Computed values

crystal & space group & functional & result \\
\hline
La2CoNi3As4 & P-4m2 & DFT (r2SCAN) & number of electrons in occupied 5d states per La atom 2.3; number of electrons in occupied 4f states per La atom 0.2; band center ε_4f − E_F of occupied La states -1.91 eV; number of electrons in occupied 3d states per Co atom 7.8; band center ε_3d − E_F of occupied Co states -2.15 eV; number of electrons in occupied 3d states per Ni atom 8.9 \\
Sr₂IrAu₃Sn₄ & #115 & DFT (r2SCAN) & number of electrons in occupied 5d states per Ir atom 8.4; band center ε_5d − E_F of occupied Ir states -2.24 eV; number of electrons in occupied 5d states per Au atom 9.7; band center ε_5d − E_F of occupied Au states -5.20 eV; number of electrons in occupied 5s states per Sn atom 1.6; band center ε_5s − E_F of occupied Sn states -7.65 eV \\
Na₃LiI₄ & #65 & r²SCAN+rVV10 & number of electrons in occupied 5p states per I atom 5.7; I 5p-band center vs. VBM (occupied states) -1.07 eV \\
Sm2OS2 & P21/c & DFT (r2SCAN) & number of electrons in occupied 5d states per Sm atom 1.6; Sm 5d-band center vs. VBM (occupied states) -2.93 eV; number of electrons in occupied 2p states per O atom 4.8; O 2p-band center vs. VBM (occupied states) -2.83 eV; number of electrons in occupied 3p states per S atom 4.8; S 3p-band center vs. VBM (occupied states) -1.64 eV \\
CoPt₉Sn₂ & #123 & DFT (r2SCAN) & number of electrons in occupied 3d states per Co atom 7.5; band center ε_3d − E_F of occupied Co states -3.10 eV; number of electrons in occupied 5d states per Pt atom 9.0; band center ε_5d − E_F of occupied Pt states -3.44 eV; number of electrons in occupied 5s states per Sn atom 1.4; band center ε_5s − E_F of occupied Sn states -8.14 eV \\
Ba2RhGa & R3m & r²SCAN+rVV10 & number of electrons in occupied 5p states per Ba atom 6.0; band center ε_5p − E_F of occupied Ba states -14.13 eV; number of electrons in occupied 4d states per Rh atom 8.7; band center ε_4d − E_F of occupied Rh states -2.19 eV; number of electrons in occupied 4s states per Ga atom 1.5; band center ε_4s − E_F of occupied Ga states -6.41 eV \\
RuRh₆Pt & #123 & DFT (r2SCAN) & number of electrons in occupied 4d states per Ru atom 7.1; band center ε_4d − E_F of occupied Ru states -3.13 eV; number of electrons in occupied 4d states per Rh atom 8.1; band center ε_4d − E_F of occupied Rh states -3.12 eV; number of electrons in occupied 5d states per Pt atom 8.8; band center ε_5d − E_F of occupied Pt states -3.83 eV \\
Ba₃Sc₂HfO₉ & #164 & DFT (r2SCAN) & number of electrons in occupied 2p states per O atom 5.0; band center ε_2p − E_F of occupied O states -1.55 eV \\
Sr₆Bi₂SbP & #14 & r²SCAN+rVV10 & number of electrons in occupied 6s states per Bi atom 1.8; Bi 6s-band center vs. VBM (occupied states) -9.48 eV; number of electrons in occupied 6p states per Bi atom 4.9; Bi 6p-band center vs. VBM (occupied states) -0.87 eV; number of electrons in occupied 5s states per Sb atom 1.8; Sb 5s-band center vs. VBM (occupied states) -7.87 eV \\
Sc₃Ni₂In₄ & #174 & DFT (r2SCAN) & number of electrons in occupied 3d states per Sc atom 1.9; band center ε_3d − E_F of occupied Sc states -1.88 eV; number of electrons in occupied 3d states per Ni atom 8.9; band center ε_3d − E_F of occupied Ni states -2.00 eV; number of electrons in occupied 5s states per In atom 1.1; band center ε_5s − E_F of occupied In states -6.17 eV \\
CuAu₄Sn & #47 & DFT (r2SCAN) & number of electrons in occupied 5p states per Sn atom 2.6; band center ε_5p − E_F of occupied Sn states -4.25 eV \\
La₂Sn₃ & #127 & DFT (r2SCAN) & number of electrons in occupied 5p states per Sn atom 2.6; band center ε_5p − E_F of occupied Sn states -2.44 eV \\
BaMgGa₂Si & #44 & DFT (r2SCAN) & number of electrons in occupied 3p states per Si atom 3.4; band center ε_3p − E_F of occupied Si states -2.75 eV \\
Sr₂Au₄Ga₃Ge & #115 & DFT (r2SCAN) & number of electrons in occupied 4s states per Ge atom 1.6; band center ε_4s − E_F of occupied Ge states -8.48 eV; number of electrons in occupied 4p states per Ge atom 3.1; band center ε_4p − E_F of occupied Ge states -3.23 eV \\
LaTa₂Ir₂ & #139 & DFT (r2SCAN) & number of electrons in occupied 5d states per Ir atom 7.8; band center ε_5d − E_F of occupied Ir states -3.80 eV \\
Ti₆GaC₄ & #63 & DFT (r2SCAN) & number of electrons in occupied 2p states per C atom 3.4; band center ε_2p − E_F of occupied C states -3.18 eV \\